{"compound": "SO₂Cl₂ on hydroxylated α-cristobalite SiO₂(101) with 4.9 Q3 silanols per nm²", "system": "coverage 0.61 per nm², intact", "method": "r²SCAN+rVV10", "d_min(H···O) for O-H···O hydrogen bonds donated by the surface [angstrom]": 1.92, "largest Δr(S–Cl) upon adsorption [angstrom]": -0.010, "largest Δr(S–O) upon adsorption [angstrom]": 0.010}